Cs3RbZn2F9 in P-3m1, no. 164 by DFT (r2SCAN) => mean atoms-in-molecules (AIM) basin volume for Cs 32.0 Å³, mean atoms-in-molecules (AIM) basin volume for Rb 22.1 Å³, mean atoms-in-molecules (AIM) basin volume for Zn 8.3 Å³, mean atoms-in-molecules (AIM) basin volume for F 14.4 Å³
Y2NiGe3 in Pmm2 by DFT (r2SCAN) => mean atoms-in-molecules (AIM) basin volume for Y 15.9 Å³, mean atoms-in-molecules (AIM) basin volume for Ni 17.9 Å³, mean atoms-in-molecules (AIM) basin volume for Ge 22.8 Å³
HfFeIn5 in P4/mmm by DFT (r2SCAN) => mean atoms-in-molecules (AIM) basin volume for Hf 17.9 Å³, mean atoms-in-molecules (AIM) basin volume for Fe 14.8 Å³, mean atoms-in-molecules (AIM) basin volume for In 23.4 Å³
VB4O7 in Cmcm, no. 63 by r2SCAN+U => mean atoms-in-molecules (AIM) basin volume for V 10.4 Å³, mean atoms-in-molecules (AIM) basin volume for B 1.2 Å³, mean atoms-in-molecules (AIM) basin volume for O 11.1 Å³